compound  symmetry  case  functional  remark  result
orthorhombic sulfur dioxide  P212121  at 2 GPa  B3LYP  -  calculated band gap 4.17 eV
CaPdRuGe2  I-4m2  -  r2SCAN meta-GGA  -  calculated band gap 0.00 eV
tetragonal ordered Sc0.5In0.5N  P4/nmm  -  r2SCAN+D3(BJ)  -  hole conductivity effective mass (directional harmonic mean) 0.503 m0
Nb2Fe  P-3m1  -  DFT (PBEsol)  -  K0 215 GPa
monoclinic TiSrBaSeS3  P21  -  DFT (PBEsol)  -  electron band mass 1.07 m0
cubic MnVRb2F6  Fm-3m  -  DFT (PBEsol)  -  maximum site-projected spin moment 4.364 Bohr magnetons
Ba3SrCo2Pd2N2  Fmmm  -  SG4  doubtful: the cell and its end members may not have kept one structure  alloy formation enthalpy from the P4/mmm parent compounds Sr2CoPdN and Ba2CoPdN 7.436 meV/atom
trigonal Tl3ClBr2  P-3m1  -  PBEsol+SOC  -  volume per atom 33.7 Å³ per atom
orthorhombic Al3P2As  Imm2  -  PET-OMAD-S (machine-learned potential)  without LO-TO splitting  highest Γ-point phonon frequency 428 cm-1
tetragonal magnesium germanium nitride  I-42d  -  DFT (PBEsol)  -  static relative permittivity 9.3
triclinic AuRbSeSO8  P1  -  DFT (PBEsol)  -  K0 13 GPa
Pd6GeSi2  P-62m  -  OFR2  -  volume per atom 14.3 Å³ per atom
monoclinic SnTiS3Se  C2/m  -  PET-OMAD-S (machine-learned potential)  -  shear modulus (VRH average) 24.39 GPa; Hill Young's modulus EH 60.91 GPa; isotropic Poisson ratio (VRH) 0.249; longitudinal wave speed cL in a polycrystal 4.085 km s⁻¹; transverse sound velocity vt of the polycrystalline aggregate 2.362 km s⁻¹; Debye temperature ΘD from the average sound velocity 280.1 K
tetragonal PdTa2Sb3  P-4m2  -  PET-OMAD-S (machine-learned potential)  -  second-order elastic constant C44 67.80 GPa; isotropic Poisson ratio (VRH) 0.316; longitudinal wave speed cL in a polycrystal 4.432 km s⁻¹; transverse sound velocity vt of the polycrystalline aggregate 2.297 km s⁻¹; Debye temperature ΘD from the average sound velocity 282.9 K
hexagonal Ni2La2GeSi  P-6m2  -  HSE06 hybrid DFT  -  E_form -0.74 eV atom⁻¹
monoclinic Tl2CsRbBrCl3  Pm  -  r2SCAN meta-GGA  -  lowest optical phonon frequency at Γ (imaginary shown as negative) 19.53 cm-1; average electronic part of the relative permittivity 3.017; mean long-wavelength refractive index 1.737